Calculated properties

crystal & space group & case & theory & κL [W/m-K] & isotopically pure κph [W/m-K] & κL at 100 nm grain size [W/m-K] & lattice contribution to the thermal diffusivity [mm²/s] & isochoric heat capacity per unit volume [MJ/(m³ K)] & heat-capacity-weighted anharmonic linewidth (% of frequency) \\
\hline
ZnGeAs2 & P-4m2 & at a temperature of 600 K & DFT-r2SCAN & 12 & 12 & 6.2 & 6.4 & 1.81 & 1.7 \\